Simulation summary

La3RhPt2In3 [#189], (10-10) surface plane, 19.9 Å thick layer
functional: HSE
workfunction: 2.99 eV

L12 Pt3Sn [Pm-3m], (111) surface, 11.6 Å film
functional: DFT-LDA
remark: doubtful: it includes the strain energy of another functional's geometry
E_surf: 1.65 J m-2

Ga2AlP2Sb [#69]
functional: r2SCAN-L
mean density of states in a window of roughly ±0.4 eV centred on EF: 0.477 states/eV per atom

ordered In0.2Ga0.8As0.2Sb0.8 [#160], (11-20) surface plane, 6.5 Å thick layer
functional: HSE
theoretical minimum direct band gap: 0.945 eV